transition-state theory on r2SCAN+rVV10 (no better than guessing on published processes) predicts that the initial uptake of methoxo(methyl)bis(methylcyclopentadienyl)hafnium after the inhibitor 3-hexyne (100 Pa; a layer with a one-molecule gap in each cell wherever it stays) on bare W(110) versus amorphous Si3N4 with 4.3 NH2 and 4.3 NH per nm² (precursor at 10 Pa) (remark: this method missed its lab check on sticking probabilities; first steps on ideal surfaces, not a film's selectivity; one patch of a glass that a learned potential made; the slab has a lower form; this approach missed its lab check on selectivity; uptake on W(110) is rough) has a log10 of the uptake rate on W(110) over that on Si3N4 (150 °C) of 0.9, a log10 of the uptake rate on W(110) over that on Si3N4 (250 °C) of 0.9 and a log10 of the uptake rate on W(110) over that on Si3N4 (350 °C) of 0.9.